First-principles data

compound, system, functional, remark, molecular adsorption energy (negative if bound) [eV]
amorphous SiO2 with 4.1 OH per nm², "tetrakis(dimethylamido)zirconium adsorbed on a full inhibitor layer of (dimethylamino)trimethylsilane (bound by SiMe3(NMe2) + H* → SiC3H9* + C2H7N; 2.8 per nm²), less one molecule per cell,, 1.45 nm² cell", ωB97M-V//r2SCAN+rVV10, not checked against measurements; one patch of a glass that a learned potential made; the slab has a lower form, -0.85